Simulation summary

formula & symmetry & system & method & result \\
\hline
Sn3GeSi2N8 & Pm, No. 6 & (001) plane strained biaxially by -2.25% & PET-OMAD-S (machine-learned potential) & atomic volume 13.3 A^3/atom \\
TaVSe5 & P2/m, No. 10 & - & AM05 & average DOS within approximately ±0.4 eV of the Fermi level 0.677 states/eV per atom; spin polarisation of the electronic states near the Fermi level 9.96 %; largest atomic spin magnetic moment 0.911 Bohr magnetons \\